Computed values

NpTi$_2$O$_6$ (C2/m) was studied in DFT-r2SCAN, where its bulk modulus equals 164 GPa.
Within DFT-r2SCAN, HfZr (P-6m2) is found to have a bulk modulus of 103 GPa.
GeVO$_4$ (I4$_1$md) was studied in r2SCAN+U, where its bulk modulus equals 259 GPa.
LiSrN (P4$_2$/mmc) was studied in DFT-r2SCAN, where its bulk modulus equals 58 GPa.
Within r2SCAN+rVV10, ScPt2In2 (Pmmn) is found to have a bulk modulus of 125 GPa.
ZrPd$_2$Cu (Pmmn) was studied in DFT-r2SCAN, where its bulk modulus equals 169 GPa.
ScCu$_5$Ga$_7$ (Imm2) was studied in DFT-r2SCAN, where its bulk modulus equals 112 GPa.
RbAgZrS3 (Cmc21) was studied in DFT-r2SCAN, where its bulk modulus equals 26 GPa.
ordered Ga0.875Al0.125Bi (F-43m) was studied in DFT-PBEsol, where its bulk modulus equals 42 GPa.
CuGa$_5$Se$_8$ (C2) was studied in DFT-r2SCAN, where its bulk modulus equals 46 GPa.
Within DFT-r2SCAN, Ti3NiSi3 (C2/m) is found to have a bulk modulus of 165 GPa.
Ni$_5$Pt$_6$ (P1) was studied in DFT-r2SCAN, where its bulk modulus equals 219 GPa.
Within DFT-r2SCAN, PtZnGa (Pnma) is found to have a bulk modulus of 138 GPa.
Within DFT-r2SCAN, CoAuTe$_4$ (P2/m) is found to have a bulk modulus of 36 GPa.
Within r2SCAN+U, SrMn$_3$(PO$_4$)$_3$ (Imma) is found to have a bulk modulus of 106 GPa.
Zr$_3$NiB$_3$ (Cmcm) was studied in DFT-r2SCAN, where its bulk modulus equals 180 GPa.
Lu$_7$Ta$_8$SbO$_{32}$ (C2) was studied in DFT-r2SCAN, where its bulk modulus equals 141 GPa.
Within DFT-r2SCAN, BaCd$_2$P$_2$ (P$\bar{3}$m1) is found to have a bulk modulus of 56 GPa.
Li$_7$W$_5$O$_{16}$ (P$\bar{1}$) was studied in r2SCAN+U, where its bulk modulus equals 76 GPa.
La$_5$Ga$_2$Sb$_2$ (Cmce) was studied in DFT-r2SCAN, where its bulk modulus equals 50 GPa.
Sr2La8SnSi5O26 (P1) was studied in DFT-r2SCAN, where its bulk modulus equals 118 GPa.
Within DFT-r2SCAN, Pr$_2$HgO$_2$ (I4/mmm) is found to have a bulk modulus of 70 GPa.
SnW$_{17}$Se$_{36}$ (P$\bar{6}$m2) was studied in r2SCAN+rVV10, where its bulk modulus equals 50 GPa.
Within DFT-r2SCAN, alpha-LiPrW$_2$O$_8$ is found to have a bulk modulus of 83 GPa.
Within r2SCAN+rVV10, Pb$_4$SnTeS$_4$ (R3m) is found to have a bulk modulus of 55 GPa.
Within DFT-r2SCAN, NaBa$_2$OsO$_6$ (Fm$\bar{3}$m) is found to have a bulk modulus of 94 GPa.
Ag$_2$MgSiS$_4$ (Pc) was studied in DFT-r2SCAN, where its bulk modulus equals 61 GPa.
Within r2SCAN+D4, SbAsTe3 (Pnma) is found to have a bulk modulus of 24 GPa.
Y2Sc2Ge2O (I4/mmm) (no spin) was studied in DFT-r2SCAN, where its bulk modulus equals 98 GPa.
Within DFT-r2SCAN, MnZr$_{27}$Te$_{26}$ (P$\bar{6}$m2) is found to have a bulk modulus of 98 GPa.
HgCdSbCl (Pmma) was studied in r2SCAN+rVV10, where its bulk modulus equals 23 GPa.
Within r2SCAN+rVV10, Hf4PdAg (P4/mmm) is found to have a bulk modulus of 136 GPa.